Simulation summary

With r2SCAN+U, we obtain for Fe5O8 (C2/m) a modulus of rigidity (G) of 61 GPa and an elastic modulus of 162 GPa. Calculations on Re3W2O2N8H5 (Cm) with r2SCAN+rVV10 yield a modulus of rigidity (G) of 61 GPa and an elastic modulus of 161 GPa. Calculations on the (1 0 3) Co2YP2 surface (I4/mmm) with r²SCAN yield a surface energy σ of 1.38 J/m2. Calculations on α-GeSe (Pnma) with the study of doping limits (r2SCAN+rVV10, against HSE06's band edges) yield an n-type doping limit (E_CBM − E_F) of 0.45 eV. Calculations on the (0001) surface of Ti2MoN3 (R-3m) with r²SCAN yield a surface energy σ of 1.38 J/m2. With r²SCAN, we obtain for a dilute Si solute in AlB2-type MgB2 (P6/mmm) an enthalpy of solution of Si substituting for Mg of 1.66 eV, an E_sol(Si_Mg) at the solubility limit of 1.84 eV, a volume change per Si atom substituting for Mg of -4.5 Å³ and a binding energy E_bind of the Si–vacancy pair (Si on the Mg sublattice) of 0.08 eV. With r2SCAN+rVV10, we obtain for the (1 1 0) Pb2K2Te3 surface (I213) a surface energy σ of 0.35 J/m2. Calculations on the (1 0 2) AgZrHfH3 surface (P4/nmm) with r²SCAN yield a surface energy σ of 1.52 J/m2. With DFT-LDA, we obtain for the (1 1 1) MoZr4Ge3 surface (I4/mcm) a surface energy σ of 2.15 J/m2. Calculations on RuGdO4 (C2/c) with r²SCAN yield a formation enthalpy of -2.20 eV atom⁻¹. With r²SCAN, we obtain for LaO (P4/nmm) a formation enthalpy of -3.00 eV atom⁻¹. Calculations on Al6ON5Cl (Cc) with r2SCAN+rVV10 yield a total magnetic moment per atom of 0.00 μB/atom. Calculations on Nb2Sn2O7 (C2) with r²SCAN yield a calculated direct gap E_g^dir of 1.38 eV. Calculations on the (1 0 -1) TaIrSr2O6 surface (P21/c) with r²SCAN yield a surface energy σ of 1.60 J/m2. Calculations on LiMg3IrPtGa2 (P3m1) with r2SCAN+rVV10 yield a compression modulus of 93 GPa. Calculations on the (10-10) TiSiP4O14 surface (P-3) with band alignment in G0W0 (on r2SCAN's bands) (remark: about 2.6 eV less on a face of like energy) yield an ionization energy (G0W0) of 12.93 eV and an electron affinity χ of the lowest-energy surface from G_0W_0 of 6.66 eV. Calculations on CaAg2GeS4 (I-42m) with r²SCAN yield a total magnetic moment per atom of 0.00 μB/atom. Calculations on ZnNa2SiO4 (Pc) with HSE yield a formation enthalpy of -2.23 eV atom⁻¹. Calculations on ZrHgO3 (R-3c) with r²SCAN yield a formation enthalpy of -2.31 eV atom⁻¹. Calculations on CdPdBa (P4/nmm) with GGA-PBEsol yield a cell volume per atom of 26.7 Å^3/atom. Calculations on NaSi19C18H15 (P1) with r²SCAN yield a formation enthalpy of -0.21 eV atom⁻¹. Calculations on Mn3FeOs4 (Amm2) with r²SCAN yield a total magnetic moment per atom of 0.03 μB/atom. Calculations on the (100) surface of Sr3NiCu3 (C2/m) (no spin) with r²SCAN yield a surface energy σ of 0.34 J/m2. With r²SCAN, we obtain for the (0001) surface of WReO6 (P6/mmm) an adsorption energy of the undissociated H2 molecule with the r²SCAN meta-GGA of -0.12 eV. Calculations on the (0 2 -1) Pb8Li6NaCl24 surface (P-1) with r²SCAN yield a surface energy σ of 0.27 J/m2. With r²SCAN, we obtain for Ga7Pd16Zr6 (Fm-3m) a modulus of rigidity (G) of 58 GPa and an elastic modulus of 156 GPa. Calculations on GaIn3Ir4W4 (P-43m) with GGA-PBEsol yield a cell volume per atom of 18.3 Å^3/atom. With HSE, we obtain for V4Ba7O17 (R-3m) a calculated band gap E_g of 4.70 eV. Calculations on Al2Ga2Ge3SiSe4 (R3m) with r2SCAN+rVV10 yield a formation enthalpy of -0.51 eV atom⁻¹. With r²SCAN, we obtain for neutral V_La in LaCa3H9 (P3m1) a change in net spin moment caused by a single vacancy of 0.00 μB. Calculations on Y4Ba3O9 (R32) with r²SCAN yield a compression modulus of 109 GPa. With r2SCAN+rVV10, we obtain for BiRb3O3 (P213) a ρ_calc of 5.21 g/cc, a formation energy ΔE_cp relative to the most competing phases of -96 meV per atom and an atomisation energy per atom of 3.44 eV atom⁻¹.